LAK on r2SCAN geometries predicts that ZnTe (F-43m) with Sb on 6.25% of the Te sites (1.1×10²¹ cm⁻³) (periodic array of neutral dopants, at the undoped r2SCAN+rVV10 lattice, no spin-orbit coupling) (remark: not checked against measurements) has a Sb p level centre in the valence band, measured from the valence-band maximum of -0.63 eV, a bottom of the Sb p level in the valence band (above the valence band edge) of -0.91 eV, a top of the Sb p level in the valence band above the valence band edge of -0.32 eV, an occupation of the Sb p level in the valence band of 100 % and a share on Sb of the Sb p level in the valence band of 32 %.